Computed values

Within rev-vdW-DF2, Ni(CH2CHCH2) adsorbed on the Si-precovered (13.0 nm⁻²), Ni/Si-terminated (111) surface of NiSi (slab area 1.16 × 10⁻¹⁴ cm² per cell) is found to have a minimum adsorbate–surface Ni–Si distance of 2.30 Å, a shortest nickel-nickel bond from adsorbate to surface of 2.71 Å, a minimum adsorbate–surface C–Si distance of 1.95 Å, a longest C-H bond length in the adsorbate of 1.10 Å, a longest C-C bond length in the adsorbate of 1.49 Å and a Ni-C bond length of the adsorbed species of 2.16 Å.
Ni(CH2CHCH2)Cp adsorbed on Ni-terminated δ-Ni2Si(100) (axes b < a < c) was studied in rev-vdW-DF2, where its minimum adsorbate–surface Ni–Si distance equals 2.29 Å, its shortest nickel-nickel bond from adsorbate to surface equals 2.60 Å, its minimum adsorbate–surface C–Ni distance equals 2.07 Å, its longest C-C bond length in the adsorbate equals 1.48 Å and its longest Ni-C bond length in the adsorbate equals 2.08 Å.
Within rev-vdW-DF2, Ni(CH2CCH2) on Si-terminated NiSi2(111) is found to have a minimum adsorbate–surface Ni–Si distance of 2.25 Å, a shortest nickel-nickel bond from adsorbate to surface of 2.59 Å, a minimum adsorbate–surface C–Si distance of 1.90 Å, a longest Ni-C bond length in the adsorbate of 2.15 Å, a longest C-H bond length in the adsorbate of 1.11 Å and a longest C-C bond length in the adsorbate of 1.54 Å.